DFT results

Within PBEsol+D3, Al3As2Sb in P3m1 is found to have an elastic constant C13 of 35.96 GPa, an elastic constant C33 of 130.9 GPa, an elastic constant C44 of 31.03 GPa, a Poisson's ratio (Hill average) of 0.274, a Vickers hardness (empirical estimate) of 5.319 GPa and a longitudinal speed of sound in a polycrystal of 5.383 km/s.

MgNiPtZn in I-4m2 was studied in DFT (PBEsol), where its elastic constant C13 equals 133.4 GPa, its elastic constant C33 equals 177.4 GPa, its elastic constant C44 equals 92.66 GPa, its Drude plasma energy (mean over directions) equals 6.368 eV, its Drude plasma energy (in the basal plane) equals 5.638 eV and its Drude plasma energy (along c) equals 7.621 eV.

Within r2SCAN meta-GGA, GaAl4P5 in I-4m2 is found to have an elastic constant C13 of 66.37 GPa, an elastic constant C33 of 137.8 GPa, an elastic constant C44 of 68.41 GPa, a Poisson's ratio (Hill average) of 0.255, a Vickers hardness (empirical estimate) of 8.030 GPa and a longitudinal speed of sound in a polycrystal of 7.731 km/s.

Within DFT (PBEsol), C2HfSi in P63mc is found to have an elastic constant C13 of 128.1 GPa, an elastic constant C33 of 266.2 GPa, an elastic constant C44 of 28.94 GPa, a Poisson's ratio (Hill average) of 0.356, a longitudinal speed of sound in a polycrystal of 5.804 km/s and a transverse speed of sound in a polycrystal of 2.743 km/s.

Within DFT (PBEsol), SrSnS2 in R-3m is found to have an elastic constant C13 of 44.66 GPa, an elastic constant C33 of 87.74 GPa, an elastic constant C44 of 45.59 GPa, a Poisson's ratio (Hill average) of 0.271, a longitudinal speed of sound in a polycrystal of 4.737 km/s and a transverse speed of sound in a polycrystal of 2.656 km/s.

Within DFT (PBEsol), Al4AsGa3P6 in R3m is found to have an elastic constant C13 of 43.00 GPa, an elastic constant C33 of 165.2 GPa, an elastic constant C44 of 41.60 GPa, a Poisson's ratio (Hill average) of 0.262, a Vickers hardness (empirical estimate) of 7.147 GPa and a longitudinal speed of sound in a polycrystal of 6.654 km/s.

Within DFT (PBEsol), BaBiCdH in P3m1 is found to have an elastic constant C13 of 20.82 GPa, an elastic constant C33 of 41.08 GPa, an elastic constant C44 of 27.65 GPa, a Poisson's ratio (Hill average) of 0.235, a longitudinal speed of sound in a polycrystal of 3.060 km/s and a transverse speed of sound in a polycrystal of 1.800 km/s.

Within DFT (PBEsol), MoO6Sc2 in I-42m is found to have an elastic constant C13 of 115.7 GPa, an elastic constant C33 of 258.1 GPa, an elastic constant C44 of 51.82 GPa, a Poisson's ratio (Hill average) of 0.344, a longitudinal speed of sound in a polycrystal of 7.279 km/s and a transverse speed of sound in a polycrystal of 3.554 km/s.

AuCs3SSe in R3c was studied in DFT (PBEsol), where its elastic constant C13 equals 12.41 GPa, its elastic constant C33 equals 25.95 GPa, its elastic constant C44 equals 5.11 GPa, its Poisson's ratio (Hill average) equals 0.353, its longitudinal speed of sound in a polycrystal equals 2.220 km/s and its transverse speed of sound in a polycrystal equals 1.058 km/s.

MoPdZn2 in P4/mmm was studied in DFT (PBEsol), where its elastic constant C13 equals 153.1 GPa, its elastic constant C33 equals 219.0 GPa, its elastic constant C44 equals 100.9 GPa, its Drude plasma energy (mean over directions) equals 6.071 eV, its Drude plasma energy (in the basal plane) equals 6.259 eV and its Drude plasma energy (along c) equals 5.677 eV.

Within DFT (PBEsol), C3Si2Ti in P3m1 is found to have an elastic constant C13 of 91.39 GPa, an elastic constant C33 of 422.0 GPa, an elastic constant C44 of 32.80 GPa, a Poisson's ratio (Hill average) of 0.321, a longitudinal speed of sound in a polycrystal of 9.406 km/s and a transverse speed of sound in a polycrystal of 4.827 km/s.

Within DFT (PBEsol), B2Cs2O6Zr in R-3m (remark: doubtful: it relaxed to a cell whose proportions differ from the given one's by over 8%) is found to have an elastic constant C13 of 21.64 GPa, an elastic constant C33 of 22.73 GPa, an elastic constant C44 of 20.52 GPa, a Poisson's ratio (Hill average) of 0.207, a longitudinal speed of sound in a polycrystal of 4.411 km/s and a transverse speed of sound in a polycrystal of 2.681 km/s.

AgHf2W in P4/mmm was studied in DFT (PBEsol), where its elastic constant C13 equals 117.7 GPa, its elastic constant C33 equals 159.4 GPa, its elastic constant C44 equals 69.53 GPa, its Drude plasma energy (mean over directions) equals 4.803 eV, its Drude plasma energy (in the basal plane) equals 4.782 eV and its Drude plasma energy (along c) equals 4.845 eV.

Within r2SCAN meta-GGA, Al4Co2Fe in I4/mmm (remark: doubtful) is found to have an elastic constant C13 of 78.03 GPa, an elastic constant C33 of 228.5 GPa, an elastic constant C44 of 117.3 GPa, a largest spin moment on one atom of 1.517 μB, a Poisson's ratio (Hill average) of 0.192 and a longitudinal speed of sound in a polycrystal of 7.243 km/s.

BeCaHSb in P3m1 was studied in DFT (PBEsol), where its elastic constant C13 equals 24.81 GPa, its elastic constant C33 equals 82.97 GPa, its elastic constant C44 equals 40.85 GPa, its Poisson's ratio (Hill average) equals 0.193, its longitudinal speed of sound in a polycrystal equals 5.177 km/s and its transverse speed of sound in a polycrystal equals 3.193 km/s.

Within DFT (PBEsol), BeCd3S2Se2 in R3m is found to have an elastic constant C13 of 44.15 GPa, an elastic constant C33 of 117.5 GPa, an elastic constant C44 of 16.00 GPa, a Poisson's ratio (Hill average) of 0.358, a longitudinal speed of sound in a polycrystal of 4.120 km/s and a transverse speed of sound in a polycrystal of 1.936 km/s.